Within r²SCAN, H interstitial defect in amorphous InGaZnO₄, cooling rate = 270 K/ps (remark: a learned potential made the glass; not checked against measurements; the RPA puts such levels lower in energy; some of its traps are shallow in r2SCAN, and may ionise in a larger cell) is found to have a standard deviation over samples of the +1/-1 transition level, between each charge's most stable site of 0.22 eV.